Q: What does vdW-DF2 give for ZnMe2 adsorbed on bare cubic TaN(100), distorted (molecular adsorption, coverage 0.65 nm⁻²) (remark: the thin slab distorts; the surface is metastable, as it has a lower form)?
A: The shortest adsorbate–surface C–Ta distance is 2.78 Å.